Computed values

When LuBe13 (Fm-3c, cubic) is calculated with r²SCAN, the volume is 9.2 A^3/atom. We ran r²SCAN on Ca6Ga2O (P21/c) and found that its volume is 26.4 A^3/atom. We ran r²SCAN on LuAl (Pbcm, orthorhombic) and found that its volume is 21.8 A^3/atom. When Pd2Se3 (Pmmn, orthorhombic) is calculated with r²SCAN+rVV10, the volume is 23.7 A^3/atom. We ran r²SCAN on Ni2RuInC (P4/mmm, tetragonal) and found that its volume is 12.1 A^3/atom. We ran r²SCAN+rVV10 on Ag4I3Br (I-42m, tetragonal) and found that its volume is 33.3 A^3/atom. We ran r²SCAN+rVV10 on Fr2MnTiS4 (Fddd, orthorhombic) and found that its volume is 32.0 A^3/atom. We ran r²SCAN on La2Ni3Al5 (Cmc21, orthorhombic) and found that its volume is 17.9 A^3/atom.